Relaxed structures from a DFT study of In on Ga's site at the Ga core of the 30° Shockley partial in GaP (F-43m)

They can include metastable forms and reference structures, such as a clean host or a free molecule. Learned potentials proposed many of the starting structures, and made any amorphous part.

The defect in the dipole's cell (Ga287InP288), relaxed in r2SCAN:
576
Lattice="20.6184 -18.908 0.9328 19.5518 18.908 -0.8187 0 0 15.4207" pbc="T T T"
P 12.017 9.041 -0.341
Ga 27.62 9.831 -0.277
P 16.534 5.895 -0.174
Ga 25.438 6.676 -0.198
P 18.741 9.032 -0.155
P 25.41 9.033 -0.201
Ga 14.262 9.821 -0.221
Ga 20.968 9.815 -0.151
P 14.29 12.187 -0.195
P 21.069 2.741 -0.067
Ga 16.598 3.539 -0.111
Ga 23.285 3.53 -0.093
P 23.222 5.888 -0.146
Ga 18.766 6.674 -0.144
P 20.97 12.175 -0.116
Ga 16.532 12.969 -0.124
Ga 23.19 12.96 -0.144
P 23.214 15.32 -0.072
Ga 21.177 0.383 0.044
P 16.599 15.331 -0.039
Ga 18.838 16.133 -0.016
P 12.471 -0.442 0.14
Ga 14.627 0.396 0.052
Ga 25.79 -2.749 0.244
Ga 12.492 -2.808 0.277
P 28.169 -6.673 0.391
Ga 10.315 -6.059 0.451
Ga 30.427 -5.877 0.512
P 10.346 -3.744 0.456
P 30.506 -3.507 0.517
P 8.069 -6.736 0.57
Ga 5.865 -2.789 0.688
P 5.908 -0.411 0.824
Ga 32.744 -2.71 0.862
Ga 3.76 0.425 0.929
P 39.647 -0.407 1.061
Ga 37.442 0.395 1.118
P 32.878 -0.359 1.231
P 4.059 2.773 1.156
Ga 6.329 3.542 1.22
P 6.385 5.904 1.32
Ga 33.164 3.601 1.438
P 33.199 5.951 1.475
Ga 8.639 6.66 1.502
P 9.215 -0.602 1.616
P 10.986 2.696 1.625
P 30.953 2.881 1.602
Ga 28.758 6.733 1.608
P 28.742 9.078 1.63
Ga 10.901 9.84 1.571
Ga 13.214 3.529 1.733
P 13.163 5.889 1.66
P 26.555 5.913 1.725
Ga 15.402 6.675 1.739
P 15.388 9.037 1.719
Ga 24.3 9.813 1.735
P 17.723 2.746 1.84
P 24.403 2.749 1.839
Ga 19.947 3.529 1.849
Ga 26.607 3.554 1.782
P 19.884 5.888 1.792
Ga 22.108 6.671 1.782
P 22.08 9.029 1.773
Ga 17.624 9.819 1.77
P 17.64 12.181 1.805
P 24.295 12.17 1.765
Ga 19.87 12.969 1.822
P 28.89 -0.398 1.873
Ga 24.531 0.389 1.935
P 19.923 15.33 1.903
Ga 22.148 16.131 1.884
P 15.649 -0.401 2.033
P 22.319 -0.404 1.973
Ga 11.306 0.374 1.994
Ga 17.859 0.391 1.991
P 18.012 -16.143 2.12
Ga 20.234 -15.345 2.089
P 20.22 -3.546 2.111
Ga 15.775 -2.759 2.133
Ga 22.439 -2.761 2.118
P 20.296 -12.984 2.164
Ga 15.862 -12.184 2.22
Ga 22.527 -12.198 2.175
P 15.866 -9.827 2.245
P 22.549 -9.836 2.203
Ga 24.785 -9.054 2.246
Ga 18.086 -9.046 2.203
P 18.063 -6.688 2.188
P 24.777 -6.691 2.221
Ga 20.286 -5.904 2.173
P 13.57 -3.562 2.222
P 26.973 -3.537 2.198
Ga 30.943 0.622 2.239
Ga 13.611 -5.921 2.263
Ga 27.014 -5.899 2.291
Ga 9.19 -2.89 2.308
Ga 29.21 -2.715 2.281
P 29.281 -9.868 2.395
Ga 11.418 -9.074 2.371
P 11.403 -6.724 2.399
P 31.548 -6.694 2.467
Ga 6.957 -5.959 2.511
P 6.976 -3.607 2.562
Ga 7.215 0.391 2.631
Ga 33.797 -5.921 2.661
P 33.869 -3.559 2.762
Ga 36.125 -2.78 2.838
P 2.735 -0.407 2.862
Ga 0.537 0.404 2.918
P 36.344 -0.419 3.031
Ga 34.151 0.363 3.127
P 7.5 2.71 3.135
P 34.25 2.754 3.324
Ga 32.096 6.72 3.422
Ga 9.779 3.444 3.479
Ga 29.886 3.693 3.541
P 9.775 5.833 3.461
P 29.857 6.018 3.535
P 12.022 9.031 3.522
Ga 12.016 6.654 3.566
Ga 14.263 9.821 3.638
Ga 27.631 9.836 3.575
P 14.35 2.739 3.702
P 27.726 2.757 3.692
Ga 16.588 3.528 3.748
P 16.529 5.887 3.682
P 23.228 5.892 3.708
Ga 18.762 6.671 3.712
Ga 25.443 6.688 3.657
P 18.742 9.031 3.699
P 25.414 9.045 3.654
Ga 20.97 9.818 3.704
P 14.287 12.188 3.668
P 20.983 12.18 3.737
Ga 16.528 12.968 3.738
Ga 23.206 12.971 3.709
Ga 27.802 0.372 3.818
P 21.072 2.744 3.786
Ga 23.286 3.532 3.76
P 16.591 15.329 3.832
P 23.261 15.336 3.779
Ga 18.825 16.13 3.847
P 19.001 -0.402 3.911
P 25.604 -0.406 3.9
Ga 14.473 0.39 3.931
Ga 21.207 0.388 3.891
P 21.334 -16.137 4.011
Ga 23.572 -15.34 4.023
Ga 19.106 -2.76 4.029
P 12.23 -0.418 4.039
Ga 16.904 -15.349 4.065
P 16.961 -12.984 4.132
P 23.641 -12.98 4.106
Ga 19.183 -12.196 4.1
P 19.198 -9.833 4.128
Ga 21.426 -9.049 4.127
P 21.409 -6.689 4.109
Ga 16.95 -5.908 4.117
Ga 23.641 -5.908 4.133
P 16.895 -3.55 4.058
P 23.584 -3.55 4.06
Ga 12.438 -2.772 4.137
Ga 25.815 -2.756 4.092
Ga 25.884 -12.199 4.17
P 25.916 -9.832 4.188
Ga 14.757 -9.052 4.184
P 14.736 -6.698 4.175
P 28.173 -6.668 4.245
P 12.545 -9.845 4.266
Ga 28.161 -9.047 4.295
Ga 10.259 -5.901 4.314
Ga 30.417 -5.839 4.343
P 10.22 -3.51 4.327
P 30.448 -3.45 4.263
P 8.06 -6.717 4.426
Ga 5.938 -2.789 4.536
P 6.189 -0.421 4.633
Ga 32.74 -2.734 4.679
Ga 31.01 0.622 4.721
Ga 3.943 0.398 4.751
P 39.584 -0.408 4.934
Ga 37.384 0.398 5.003
P 4.091 2.761 5.001
P 33.063 -0.412 5.074
Ga 6.347 3.532 5.06
P 6.395 5.899 5.163
Ga 33.186 3.608 5.274
P 33.207 5.956 5.331
Ga 8.645 6.662 5.349
P 30.988 2.87 5.419
Ga 10.898 9.856 5.417
P 10.943 2.671 5.505
P 13.154 5.868 5.52
Ga 28.752 6.738 5.485
P 28.74 9.082 5.492
Ga 13.195 3.501 5.599
Ga 26.605 3.544 5.608
P 19.885 5.888 5.646
P 26.553 5.906 5.575
Ga 15.395 6.664 5.595
Ga 22.108 6.67 5.634
P 15.387 9.027 5.573
P 22.078 9.028 5.628
Ga 17.624 9.813 5.624
Ga 24.297 9.811 5.591
P 24.289 12.166 5.626
P 29.064 -0.342 5.723
P 17.727 2.746 5.692
P 24.397 2.747 5.693
Ga 19.949 3.53 5.702
P 17.646 12.174 5.657
Ga 19.875 12.967 5.673
P 19.936 15.329 5.748
Ga 22.159 16.137 5.724
P 15.669 -0.406 5.83
P 22.299 -0.406 5.842
Ga 17.873 0.391 5.811
Ga 24.503 0.387 5.815
Ga 20.224 -15.342 5.947
P 17.999 -16.141 5.979
P 20.292 -12.981 6.02
Ga 22.522 -12.19 6.032
P 18.064 -6.686 6.048
Ga 20.287 -5.904 6.031
P 13.571 -3.568 6.043
P 20.226 -3.546 5.968
Ga 15.774 -2.764 5.972
Ga 22.45 -2.762 5.969
Ga 11.175 0.364 6.045
Ga 15.868 -12.18 6.075
P 15.868 -9.824 6.104
P 22.55 -9.828 6.058
Ga 18.088 -9.044 6.061
Ga 24.788 -9.045 6.104
P 24.785 -6.681 6.076
Ga 13.614 -5.926 6.102
Ga 27.025 -5.885 6.145
P 26.995 -3.518 6.051
Ga 29.236 -2.679 6.097
P 29.283 -9.866 6.246
Ga 11.417 -9.079 6.192
P 11.405 -6.73 6.189
P 31.536 -6.671 6.306
Ga 6.95 -5.97 6.378
Ga 9.158 -2.887 6.376
Ga 33.787 -5.911 6.522
P 6.95 -3.623 6.456
P 33.835 -3.547 6.621
Ga 36.096 -2.767 6.697
P 2.769 -0.4 6.651
Ga 0.565 0.405 6.725
Ga 7.084 0.41 6.685
P 36.273 -0.402 6.926
Ga 34.061 0.42 7.049
P 7.462 2.738 7.012
P 9.156 -0.595 7.063
P 34.237 2.786 7.19
Ga 9.756 3.464 7.348
P 9.767 5.846 7.318
Ga 32.088 6.728 7.276
Ga 29.891 3.596 7.374
P 29.871 5.955 7.38
Ga 12.012 6.66 7.417
P 12.021 9.035 7.366
Ga 27.619 9.832 7.431
P 27.707 2.777 7.537
P 16.535 5.894 7.538
Ga 25.437 6.677 7.508
P 25.409 9.034 7.507
Ga 14.264 9.82 7.489
P 14.293 12.185 7.514
Ga 27.879 0.423 7.615
P 14.373 2.739 7.557
P 21.067 2.742 7.642
Ga 16.598 3.538 7.601
Ga 23.284 3.53 7.615
P 23.221 5.889 7.563
Ga 18.766 6.673 7.568
P 18.742 9.032 7.556
Ga 20.968 9.815 7.56
P 20.972 12.175 7.595
Ga 16.535 12.968 7.585
Ga 23.191 12.961 7.567
P 23.215 15.32 7.64
P 25.665 -0.392 7.728
P 16.608 15.329 7.665
Ga 18.845 16.133 7.691
P 18.961 -0.4 7.772
Ga 14.626 0.395 7.763
Ga 21.176 0.384 7.752
P 21.342 -16.138 7.856
Ga 16.904 -15.345 7.927
Ga 23.581 -15.342 7.866
P 16.878 -3.545 7.912
P 23.593 -3.543 7.912
Ga 19.094 -2.758 7.879
Ga 25.826 -2.746 7.94
P 12.471 -0.443 7.851
P 16.961 -12.981 7.99
P 23.645 -12.982 7.952
Ga 19.183 -12.194 7.957
Ga 25.889 -12.208 8.018
P 19.201 -9.833 7.983
P 25.917 -9.839 8.041
Ga 14.746 -9.049 8.039
Ga 21.429 -9.047 7.983
P 14.721 -6.691 8.032
P 21.415 -6.687 7.963
Ga 16.939 -5.904 7.972
Ga 23.646 -5.903 7.987
Ga 12.491 -2.809 7.988
P 12.525 -9.824 8.121
Ga 28.161 -9.05 8.148
P 28.17 -6.671 8.101
P 30.431 -3.451 8.09
Ga 10.315 -6.059 8.161
Ga 30.411 -5.839 8.194
P 10.345 -3.744 8.167
P 8.069 -6.736 8.28
Ga 5.866 -2.789 8.399
Ga 32.701 -2.702 8.541
P 5.909 -0.411 8.534
Ga 3.761 0.425 8.64
P 39.647 -0.406 8.771
Ga 37.443 0.396 8.829
P 32.871 -0.355 8.939
P 4.06 2.773 8.866
Ga 6.329 3.543 8.93
P 6.385 5.905 9.03
Ga 33.165 3.605 9.148
P 33.2 5.955 9.185
Ga 8.639 6.661 9.211
P 9.215 -0.602 9.327
P 10.986 2.697 9.336
P 30.952 2.894 9.309
Ga 28.757 6.735 9.315
P 28.742 9.08 9.338
Ga 10.901 9.847 9.266
Ga 13.214 3.529 9.444
P 13.163 5.89 9.371
P 26.555 5.913 9.426
P 15.388 9.038 9.43
Ga 24.3 9.813 9.445
P 24.402 2.749 9.545
Ga 26.608 3.554 9.474
P 19.884 5.887 9.503
Ga 15.402 6.676 9.45
Ga 22.108 6.67 9.492
P 22.08 9.029 9.483
Ga 17.624 9.819 9.481
P 17.64 12.181 9.516
P 24.295 12.17 9.476
Ga 19.87 12.969 9.533
P 28.888 -0.384 9.59
Ga 24.529 0.389 9.642
P 17.723 2.746 9.551
Ga 19.947 3.529 9.559
P 19.924 15.33 9.614
Ga 22.148 16.131 9.595
P 15.649 -0.401 9.744
P 22.317 -0.404 9.679
Ga 11.306 0.374 9.705
Ga 17.859 0.391 9.701
P 18.013 -16.142 9.83
Ga 20.235 -15.344 9.799
P 20.221 -3.546 9.813
Ga 15.775 -2.759 9.843
Ga 22.441 -2.761 9.812
P 20.296 -12.983 9.874
Ga 15.863 -12.182 9.93
Ga 22.527 -12.197 9.885
P 22.549 -9.835 9.913
Ga 18.086 -9.045 9.912
P 18.063 -6.687 9.896
P 24.777 -6.69 9.931
Ga 20.286 -5.904 9.881
P 13.57 -3.561 9.932
P 26.972 -3.534 9.91
Ga 29.208 -2.706 9.93
Ga 30.943 0.637 9.942
P 15.866 -9.826 9.954
Ga 24.785 -9.053 9.957
Ga 13.611 -5.921 9.973
Ga 27.015 -5.896 10.001
Ga 9.191 -2.89 10.019
P 29.281 -9.867 10.103
Ga 11.418 -9.073 10.08
P 11.403 -6.724 10.108
P 31.545 -6.687 10.147
Ga 6.957 -5.96 10.222
P 6.976 -3.608 10.273
Ga 7.216 0.392 10.341
Ga 33.793 -5.915 10.363
P 33.869 -3.551 10.437
Ga 36.125 -2.779 10.532
P 2.736 -0.408 10.572
Ga 0.537 0.403 10.629
P 36.341 -0.418 10.739
Ga 34.147 0.363 10.838
P 7.5 2.711 10.845
P 34.25 2.756 11.033
Ga 32.097 6.725 11.132
Ga 9.779 3.445 11.189
Ga 29.884 3.707 11.247
P 9.775 5.835 11.171
P 29.856 6.029 11.243
P 12.018 9.039 11.225
Ga 12.014 6.661 11.274
Ga 14.26 9.826 11.346
Ga 27.632 9.836 11.285
P 14.35 2.74 11.414
P 27.718 2.783 11.392
P 16.529 5.888 11.393
P 23.229 5.891 11.417
Ga 18.762 6.671 11.423
Ga 25.445 6.686 11.363
P 18.742 9.032 11.41
P 25.416 9.043 11.362
Ga 20.97 9.818 11.415
P 14.282 12.194 11.374
P 20.982 12.18 11.448
Ga 16.524 12.97 11.446
Ga 23.206 12.97 11.42
Ga 27.784 0.408 11.513
P 21.074 2.744 11.495
Ga 16.588 3.528 11.459
Ga 23.288 3.532 11.469
P 16.584 15.331 11.535
P 23.26 15.335 11.491
P 19.001 -0.403 11.62
P 25.598 -0.402 11.607
Ga 14.474 0.391 11.642
Ga 21.207 0.387 11.6
Ga 18.82 16.13 11.554
P 21.334 -16.138 11.721
Ga 23.572 -15.341 11.733
Ga 19.109 -2.76 11.735
P 12.23 -0.418 11.75
Ga 16.904 -15.348 11.774
P 16.961 -12.983 11.842
P 23.64 -12.981 11.816
Ga 19.183 -12.196 11.809
P 19.196 -9.834 11.837
Ga 21.423 -9.052 11.836
P 21.404 -6.692 11.818
Ga 16.951 -5.907 11.826
Ga 23.635 -5.912 11.841
P 23.56 -3.553 11.76
P 16.897 -3.549 11.766
Ga 12.439 -2.772 11.848
Ga 25.781 -2.757 11.786
Ga 25.883 -12.2 11.88
P 25.915 -9.834 11.898
Ga 14.758 -9.05 11.893
P 14.737 -6.696 11.885
P 30.513 -3.481 11.852
P 12.546 -9.841 11.976
Ga 28.161 -9.045 12.004
P 28.173 -6.666 11.955
Ga 10.26 -5.901 12.025
Ga 30.426 -5.851 12.031
P 10.221 -3.51 12.037
P 8.061 -6.718 12.136
Ga 5.937 -2.789 12.248
P 6.189 -0.421 12.344
Ga 32.763 -2.735 12.364
Ga 31.021 0.664 12.418
Ga 3.942 0.398 12.461
P 39.583 -0.408 12.643
Ga 37.382 0.397 12.712
P 4.09 2.76 12.711
P 33.053 -0.41 12.783
Ga 6.347 3.532 12.77
P 6.395 5.899 12.874
Ga 33.195 3.623 12.983
P 33.212 5.968 13.041
P 30.997 2.901 13.126
Ga 8.644 6.663 13.059
Ga 10.897 9.86 13.125
P 10.943 2.672 13.216
P 13.151 5.873 13.23
Ga 28.753 6.74 13.198
P 28.741 9.083 13.203
Ga 13.194 3.505 13.309
Ga 26.602 3.552 13.319
P 26.552 5.913 13.286
Ga 15.394 6.667 13.305
Ga 22.11 6.669 13.345
P 15.384 9.031 13.282
P 22.079 9.027 13.338
Ga 17.622 9.815 13.334
Ga 24.298 9.809 13.301
P 24.29 12.165 13.336
P 29.048 -0.208 13.416
P 17.728 2.746 13.402
P 24.397 2.748 13.403
Ga 19.951 3.529 13.412
P 19.886 5.887 13.356
P 17.642 12.177 13.367
Ga 19.872 12.968 13.383
Ga 22.154 16.136 13.435
P 15.67 -0.406 13.54
Ga 17.874 0.391 13.522
Ga 24.5 0.389 13.524
P 19.929 15.33 13.459
P 22.297 -0.406 13.553
P 17.997 -16.142 13.689
Ga 20.222 -15.345 13.658
P 20.288 -12.984 13.731
Ga 22.518 -12.196 13.742
Ga 20.286 -5.904 13.741
P 20.222 -3.546 13.678
Ga 15.777 -2.764 13.682
Ga 22.443 -2.762 13.678
Ga 15.872 -12.174 13.785
P 15.87 -9.82 13.814
P 22.541 -9.838 13.768
Ga 24.777 -9.061 13.814
Ga 18.089 -9.042 13.771
P 18.063 -6.685 13.758
P 24.765 -6.703 13.786
Ga 13.615 -5.925 13.813
P 13.574 -3.567 13.754
P 26.87 -3.562 13.758
In 29.249 -2.679 13.849
Ga 11.175 0.365 13.755
Ga 11.418 -9.077 13.903
P 11.406 -6.729 13.9
Ga 27 -5.913 13.854
P 29.282 -9.865 13.956
P 31.534 -6.668 14.014
Ga 6.951 -5.971 14.088
Ga 9.158 -2.887 14.087
Ga 33.786 -5.909 14.231
P 6.951 -3.624 14.167
P 33.834 -3.545 14.328
Ga 36.095 -2.767 14.405
P 2.767 -0.401 14.361
Ga 0.563 0.403 14.435
Ga 7.083 0.41 14.395
P 36.272 -0.403 14.635
P 7.462 2.738 14.722
P 9.156 -0.595 14.773
Ga 34.06 0.419 14.756
P 34.236 2.785 14.899
P 9.766 5.847 15.028
Ga 32.089 6.73 14.987
Ga 9.756 3.465 15.058
Ga 29.893 3.598 15.089
P 29.873 5.956 15.094
Ga 12.011 6.664 15.128
Ga 27.865 0.454 15.337
P 14.373 2.74 15.266
P 27.7 2.801 15.259
P 25.661 -0.392 15.438
P 18.962 -0.401 15.484
P 21.341 -16.139 15.567
Ga 16.903 -15.346 15.637
Ga 23.58 -15.344 15.576
P 16.88 -3.544 15.624
P 23.567 -3.546 15.634
Ga 19.096 -2.758 15.593
P 16.961 -12.982 15.7
P 23.643 -12.984 15.663
Ga 19.182 -12.196 15.668
Ga 25.888 -12.211 15.729
P 19.199 -9.834 15.694
Ga 21.426 -9.05 15.694
P 14.721 -6.69 15.743
P 21.41 -6.69 15.675
Ga 16.94 -5.904 15.684
Ga 23.641 -5.907 15.699
P 12.526 -9.822 15.832
P 25.915 -9.842 15.751
Ga 14.747 -9.048 15.75
Ga 28.159 -9.052 15.859
